Computed values

| formula | space group | case | theory | result | measured |
|---|---|---|---|---|---|
| SbRb3 | Fm-3m | on the lattice of SbK3 | r2SCAN | calculated smallest direct gap 1.810 eV | SbRb3 (cubic, Li3Bi type, Fm-3m): band gap = 1.0 eV (p-type) |
| PtPd3 | P-6m2 | at 2 GPa | optB88-vdW | calculated band gap 0.00 eV | - |